{"compound": "hydroxylated α-cristobalite SiO₂(101) with 4.9 single silanols per nm²", "system": "reaction O-H* + SiMe3(OMe) → O-SiMe2(OMe)* + CH4 (first ligand exchange), 1.63 nm² surface cell", "method": "transition-state theory on r2SCAN+rVV10", "remark": "this method missed its lab check on barriers", "log10 of the rate constant of crossing the barrier in s⁻¹ (from the adsorbed state, 100 °C)": -12.7, "log10 of the rate constant of crossing the barrier in s⁻¹ (from the adsorbed state, 200 °C)": -7.5, "log10 of the rate constant of crossing the barrier in s⁻¹ (from the adsorbed state, 300 °C)": -4.2, "log10 of the rate constant of crossing the barrier in s⁻¹ (from the adsorbed state, 400 °C)": -1.8}
{"compound": "bare Mo(110)", "system": "H2 adsorbed on a full inhibitor layer of diethyl sulfide (bound by Et2S → C2H5S* + C2H5*; 2.6 per nm²), 1.54 nm² cell", "method": "r2SCAN+rVV10", "remark": "this method missed its lab check on layers' densities and losses; the reference surface relaxed to a lower form", "molecular adsorption energy (negative if bound) [eV]": -0.04}
{"compound": "aqueous [Te(OH)3(H2O)2]⁺", "system": "square pyramidal, singlet", "method": "B3LYP-D4/C-PCM with 12 explicit outer waters", "mean bond length from Te to hydroxide [Å]": 1.963, "mean bond length from Te to water [Å]": 2.564, "mean number of hydrogen bonds donated to the outer waters": 6.5, "mean number of hydrogen bonds accepted from the outer waters": 3.5}
{"compound": "gas-phase reaction Al(CH3CH(CH2)CH3)Br2 → Al(CH3)Br2 + CH3CHCH2", "method": "transition-state theory on ωB97M(2)//PBE0-D3(BJ) with Lindemann falloff", "remark": "the same calculation in ωB97M-V missed its lab check on main-group rates", "log10 of the rate constant in s⁻¹ (300 °C, in 100 Pa of N2)": -1.6}
{"compound": "wurtzite ZnO", "space_group": "P63mc", "system": "interstitial N, charge +2, spin 1/2, about Cs symmetry, nucleus: N with 2 O at 1.33 to 1.36 Å and 1 Zn at 1.97 Å, part of the defect and with the most spin", "method": "r2SCAN on HSE06 geometries", "remark": "this charge is never the stable one; in a test radical the isotropic part was over 25% off the all-electron value", "isotropic ¹⁴N hyperfine coupling a [MHz]": 62.2, "axial ¹⁴N hyperfine coupling b (A∥ = a + 2b) [MHz]": 41.1}
{"compound": "AlN", "space_group": "P63mc", "system": "ordered alloy with Sb on 1 of 8 N sites, wurtzite structure, neutral Al8N7Sb cell of symmetry P3m1, in tension along [0001], other stresses relaxed", "method": "r2SCAN", "transverse strain (along [2-1-10], at 10% tensile strain) [%]": -1.5}
{"compound": "Cl⁻ formation from gaseous POCl by electron-induced ion-pair dissociation, leaving PO⁺", "method": "r2SCAN-D4//ωB97X-D3(BJ)", "remark": "not checked against measurements", "thermochemical threshold energy at 0 K [eV]": 8.88}
{"compound": "amorphous In-Ga-Zn oxide (In:Ga:Zn = 1:1:4)", "system": "O atom (bonded to 4 Zn; to 3 Zn without the defect; 2.82 Å from the defect) at an O vacancy holding one H (charge -1; as H on metal; the missing O was bonded to 1 In and 3 Zn; nearest metals Zn at 1.6 Å, Zn at 1.8 Å, In at 2.0 Å, Zn at 2.1 Å and Zn at 3.5 Å)", "method": "LAK on r2SCAN geometries", "remark": "such values missed their lab check; a learned potential made the glass; it may ionize in a larger cell; metals trap two of the electrons, and in HSE06 such forms are almost never as stable as charge +1", "quadrupole coupling C_Q of ¹⁷O [MHz]": 2.20}
{"compound": "perovskite BaTiO₃ supercell of 8 formula units with 1 Ti replaced by Ba and 1 O removed", "system": "minimum-energy configuration among those examined, no residual stress, sp. gr. Cm", "method": "DD-PBE0 on r2SCAN+rVV10 geometries", "remark": "not checked against measurements", "calculated band gap [eV]": 4.26}
{"compound": "O diffusing outward at the Rh(110) surface", "system": "absorbed O (up to 2.15 Å deep) to adsorbed, each in its lowest-energy site, 1.6 atoms/nm²", "method": "r2SCAN+rVV10 + harmonic transition-state theory on rescaled rev-vdW-DF2 geometries and vibrations", "log10 of the rate constant in s⁻¹ (200 °C)": 6.7, "log10 of the rate constant in s⁻¹ (300 °C)": 7.8, "log10 of the rate constant in s⁻¹ (400 °C)": 8.6}
{"compound": "4H-SiC:As (P63mc, 1.56% of C sites, [As] = 7.6×10²⁰ cm⁻³)", "system": "periodic neutral impurity centers of 3m symmetry, hexagonal site with a first shell of 4 Si, pristine r2SCAN lattice vectors, non-SOC calculation", "method": "TASK on r2SCAN geometries", "remark": "the same calculation in HSE06 missed its lab check; another form is close in energy, and other methods may prefer it", "optical effective mass (undoped host with as many electrons in rigid bands) [m_e]": 0.407, "unscreened plasma energy (undoped host with as many electrons in rigid bands) [eV]": 1.60}
{"compound": "amorphous phase of In-Ga-Zn-O with 2:1:1 cation stoichiometry", "system": "In atom (bonded to 5 O; 2.51 Å from the defect) at an O vacancy (charge 0; the missing O was bonded to 2 In and 2 Zn; nearest metals Zn at 1.6 Å, Zn at 1.9 Å, In at 2.1 Å, In at 2.5 Å and Ga at 3.4 Å)", "method": "r2SCAN", "remark": "not checked against measurements; a learned potential made the glass; with the core hole its sign may differ", "initial-state In 1s binding-energy shift (relative to its element's mean in the defect-free film) [eV]": 0.38, "initial-state In 1s binding-energy shift (relative to the same atom without the defect) [eV]": 0.24}
{"compound": "dissociation of adsorbed CH₃NCH₂ into CH₂NCH₂* and H* on Si-terminated NiSi₂(111)", "method": "r2SCAN+rVV10//rev-vdW-DF2", "remark": "not checked against measurements", "reaction energy (each species adsorbed separately) [eV]": 0.00}
{"compound": "freestanding Hf₀.₅Zr₀.₅O₂ membrane with (110) faces and 8 cation layers, derived from the polar oIII polymorph (Pca2_1)", "system": "polar axis c, Hf and Zr in alternate planes, in-plane lattice relaxed, with areas as cut, bare", "method": "r2SCAN+rVV10", "remark": "not checked against measurements", "lower principal in-plane strain from the bulk's lattice (positive if tensile) [%]": -0.62, "higher principal in-plane strain from the bulk's lattice (positive if tensile) [%]": 1.21, "energy gained by relaxing the in-plane lattice [meV per cation]": 5.1}
{"compound": "amorphous HfO2 between Ti3AlC(001) electrodes", "system": "Al atom (bonded to 7 Ti at 2.64 to 2.84 Å, 1 Al at 2.83 Å and 1 Hf at 3.12 Å; bonded to the added Al; in the electrode's outer plane) at Al on Ti's site (in the electrode's outer plane) in a stack", "method": "LAK ΔSCF on r2SCAN geometries", "remark": "atoms' shifts narrowly missed their lab check; one small model of the interface; the stack's own moments are left out; the frozen core made Al's shifts 12% off in test molecules", "core-level Al 2p binding-energy shift (relative to the mean line inside the electrode without the defect) [eV]": -0.50}
{"compound": "diamond cubic Si", "space_group": "Fd-3m", "system": "Ge(Si)–Hᵢ complex, charge 0, spin 1/2, about C3v symmetry, nucleus: Si with 4 Si at 2.34 to 2.36 Å, 8.15 Å from the atom with the most spin, mean of 3 alike", "method": "HSE06", "remark": "this charge is never the stable one; probably depends on the cell's size; the isotropic part lacks core polarization", "isotropic ²⁹Si hyperfine coupling a [MHz]": -23.8, "axial ²⁹Si hyperfine coupling b (A∥ = a + 2b) [MHz]": -0.72}
{"compound": "gaseous AsCl2(NHMe)", "system": "name: dichloro(methylamino)arsine", "method": "PBE0-D3(BJ)//ωB97X-D3(BJ)", "remark": "not checked against measurements", "vertical ionization energy [eV]": 9.61, "adiabatic electron affinity [eV]": 1.44, "anion vertical detachment energy [eV]": 2.93}
{"compound": "sinoite (Si₂N₂O)", "system": "Va(N) center, charge -2, spin 1/2, about C1 symmetry, nucleus: Si with 1 O at 1.64 Å and 3 N at 1.68 to 1.75 Å, 3.24 Å from the atom with the most spin", "method": "r2SCAN on HSE06 geometries", "net spin on the atom (in its Voronoi cell) [electrons]": 0.018}
{"compound": "TS3 (aqueous Si–Ge cleavage by OH⁻, Si(OH)₃-GeH₃ cluster model of SiGe)", "system": "3 further explicit waters, etchant at 1 mol/L, associative path; at this point: H transfer", "method": "ωB97M-V/SMD//B3LYP-D4", "intrinsic atomic orbital charge on the central Si [e]": 1.90, "intrinsic atomic orbital charge on the leaving Ge [e]": -0.08}
{"compound": "the reaction CH3CHO* → CH3CO* + H* on Ni/Si-terminated NiSi(111)", "method": "r2SCAN+rVV10//rev-vdW-DF2", "remark": "the same calculation in rev-vdW-DF2 missed its lab check", "activation barrier from the adsorbed reactant [eV]": 0.71, "energy of the transition state relative to the gas-phase reactant [eV]": -1.57}
{"compound": "gas-phase reaction Zr(NHtBu)(NMe2)3 → Zr(NH2)(NMe2)3 + Me2C=CH2", "method": "r2SCAN-D4//PBE0-D3(BJ)", "remark": "not checked against measurements", "activation enthalpy at 298 K (one step) [kJ/mol]": 269.0}
{"compound": "Σ3 (112)[1-10] symmetric tilt grain boundary in fcc Au", "method": "r2SCAN + Landauer transport", "remark": "this method missed its lab check", "specific resistance [fΩ m²]": 0.195, "mean electron reflection probability [%]": 14.5, "Landauer conductance per area [×10¹⁵ S/m²]": 0.7405}
{"compound": "pristine ruthenium (0001) substrate", "system": "intact adsorbed hexafluorobutadiene, coverage 0.99 × 10¹⁴ cm⁻²", "method": "r2SCAN on r2SCAN+rVV10 geometries", "work function with the adsorbate [eV]": 5.63}
{"compound": "HI(ads) on Mo₅Si₃(110) with Si termination", "method": "detailed balance with unit sticking on r2SCAN+rVV10//rev-vdW-DF2", "remark": "the same calculation in rev-vdW-DF2 missed its lab check on binding energies; some starts fell apart, so it may be short-lived", "log10 of the desorption rate constant in s⁻¹ (200 °C)": 9.7, "log10 of the desorption rate constant in s⁻¹ (300 °C)": 10.6, "log10 of the desorption rate constant in s⁻¹ (400 °C)": 11.3}
{"compound": "polar orthorhombic (Pca21) ZrO2 with La on 6.25% of the cation sites and compensating vacancies on 1.56% of the O sites, with the dopants filling adjacent cation planes in turn, normal to the polar phase's b axis", "system": "stress-free, Zr30La2O63 cell, uniform polarization reversal with the polar and spacer layers swapping roles", "method": "LDA", "remark": "not checked against measurements", "switching barrier [meV per formula unit]": 33.8, "energy of the reversed state relative to the start, with the dopants left in place [meV per formula unit]": 15.8, "spontaneous polarization (half the charge switched along c) [μC/cm²]": 48.1}
{"compound": "monoclinic HfO₂", "system": "Y(Hf) center, charge 0, spin 1/2, about C1 symmetry, nucleus: Y with 7 O at 2.16 to 2.37 Å, part of the defect, 2.37 Å from the atom with the most spin", "method": "DD-PBE0 on HSE06 geometries", "remark": "a lower, rearranged state exists", "net spin on the atom (in its Voronoi cell) [electrons]": -0.005}
{"compound": "the gas-phase dissociative ionization e⁻ + SnCl(NMe2) → SnCl⁺ + NMe2 + 2 e⁻", "method": "PBE0-D3(BJ)//ωB97X-D3(BJ)", "remark": "not checked against measurements", "thermochemical threshold energy at 0 K [eV]": 9.86}
{"compound": "dissociative electron capture by gaseous Ru(O)H₂ to give Ru(O)H⁻ and atomic hydrogen", "method": "r2SCAN-D4//ωB97X-D3(BJ)", "remark": "not checked against measurements; a ground state's spin is unsure", "thermochemical threshold energy at 0 K [eV]": 1.48}
{"compound": "[1-100](11-21) symmetric tilt GB (tilt axis, then GB plane) in hcp Ti", "method": "PBEsol + Landauer transport", "remark": "the same calculation in r2SCAN missed its lab check; a lower structure may exist", "specific resistance [fΩ m²]": 1.94, "mean electron reflection probability [%]": 55.3, "Landauer conductance per area [×10¹⁵ S/m²]": 0.2849}
{"compound": "reaction [RuCl2(CO)3]2(g) + 10 SiH3Cl(g) → Ru2Si3(s) + 7 SiCl2(g) + 6 CO(g) + 15 H2(g)", "method": "optB88-vdW//rev-vdW-DF2", "remark": "this method missed its lab check, putting depositions too far uphill", "electronic reaction energy [eV]": 9.52, "reaction free energy with each gas at 1 bar (200 °C) [eV]": -2.24, "reaction free energy with each gas at 1 bar (300 °C) [eV]": -4.43, "reaction free energy with each gas at 1 bar (400 °C) [eV]": -6.62}
{"compound": "Si₃₀C₁₀O₅₅H₃₀ model of organosilicate glass (SiCOH) with a methyl-to-silicon ratio of 1:3", "system": "one Xe atom, at one supercell's bottleneck, with a closest Xe–H contact of 2.86 Å and its centre 1.46 Å from the nearest atom of the empty host", "method": "r2SCAN+rVV10", "remark": "not checked against measurements; the glass is a bond-switching model", "barrier to permeation (highest point of the easiest path through the glass, relative to the free gas) [eV]": 1.01, "barrier to diffusion (highest point of the easiest path through the glass, relative to the lowest site) [eV]": 1.36, "zero-point correction to the barrier to permeation [eV]": 0.01}
{"compound": "SrTiO₃ defect pyrochlore", "system": "unstressed", "method": "PBEsol", "remark": "not checked against measurements; the defect-pyrochlore cell's phonons weren't tested", "energy relative to the perovskite phase [meV per formula unit]": 1903.7}